Simulation summary

[HSE06 ΔSCF on r2SCAN+rVV10 geometries] bare amorphous InGaZnO4 substrate, surface Zn atom (bonded to 3 O, and to N of the adsorbate; 1.4 Å below the adsorbate-free surface's top heavy atom) beside intact adsorbed Ta(NMe2)5, coverage 0.86 per nm² (remark: its lab check passed, but had no case like this; one small patch, and a learned potential made the glass; partly dissociated, with a bond stretched by over 18%; at best metastable, as a reacted form is lower; a bond of the surface opens): core-level Zn 2p3/2 binding-energy shift (relative to the substrate's own line) = -0.32 eV
[PBEsol ΔSCF on r2SCAN+rVV10 geometries] hydroxylated wurtzite ZnO(0001) surface with 5.6 OH per nm² in bridge sites, surface Zn atom (bonded to 3 O, and to O of the adsorbate; 1.4 Å below the adsorbate-free surface's top heavy atom; one of 2 alike) beside reacted acetylacetone (enol) (split into C5H7O2 (on Zn) and H (on O)), coverage 0.92 per nm² (remark: the slab has an unscreened polarization field; the slab's own field lowers the top's lines by roughly 0.2 eV against the substrate's; other products may be lower): core-level Zn 2p3/2 binding-energy shift (relative to the substrate's own line) = 0.13 eV